AlAs:Ge (F-43m, N_Ge = 3.4×10²⁰ cm⁻³, 1.56% of Al sites), neutral dopants in a periodic supercell, undoped r2SCAN lattice parameters, without SOC
functional: TASK on r2SCAN geometries
remark: not checked against measurements
theoretical centroid of the majority-spin Ge s-derived in-gap level, measured from the valence band maximum: 1.99 eV
theoretical lower edge of the majority-spin Ge s in-gap level relative to the valence band maximum: 1.74 eV
theoretical top of the majority-spin-channel Ge s defect band in the gap, referenced to the VBM: 2.06 eV
occupation of the majority-spin Ge s level in the band gap: 98 %
on-site Ge contribution to the majority-channel Ge s state in the forbidden gap: 31 %